Within DFT (r2SCAN), ScNbNi6 (Pmm2) is found to have a resistivity times mean free path along worst axis of 18.5 ×10⁻¹⁶ Ω m².
ZnP4O11 (P21/c) was studied in DFT (r2SCAN), where its electron mass (along b) equals 0.49 m_e, its electron mass (at 6° from the normal to the ab plane) equals 0.50 m_e and its electron mass (at 6° from a) equals 0.59 m_e.